Calculated properties

Task: estimate the r2SCAN+U fit to orders result for triclinic F6NbV (P-1).
Answer: spin wave stiffness coefficient from exchange constants fitted to spin configurations 38 meV Å²